Computed values

[PBEsol on HSE06 geometries] monoclinic HfO2 (space group P21/c), Si on Hf's site next to Y on Hf's site, charge 0, spin 1/2, about C1 symmetry (remark: a lower, rearranged state exists): integrated spin density summed over all Hf sites = -0.01 electrons, integrated spin density summed over all O sites = 1.01 electrons, integrated spin density summed over all Si sites = 0.00 electrons, integrated spin density summed over all Y sites = 0.01 electrons